Computed values

Compound  Space group  Case  Theory  Result
CsNa2BO3  Pmmn  -  HSE06  ε$_{∞}$ 2.66; n 1.63; Δn 0.034; below-bandgap Fresnel reflectance 0.058; electronic dipole polarizability 8.56 Å³ per formula unit
rock-salt sodium chloride  Fm-3m  electron carriers  HSE06 with spin–orbit coupling  thermopower at 300 K for a doping level of 1e+18 cm⁻³ -375 uV/K; thermopower at 300 K for a doping level of 1e+19 cm⁻³ -187 uV/K; thermopower at 300 K for a doping level of 1e+20 cm⁻³ -56 uV/K
PdNa$_{2}$O$_{3}$  C2/m  at 300 K  r2SCAN  lattice thermal conductivity along the a axis 15 W/mK; phonon thermal conductivity along b 12 W/mK; c-axis lattice thermal conductivity 7.5 W/mK
M-type erbium tantalate  -  -  r2SCAN  Fröhlich coupling constant α for holes 4.02; polaron binding energy E$_{p}$ (holes) 291 meV; average energy of the polar longitudinal-optic modes 68 meV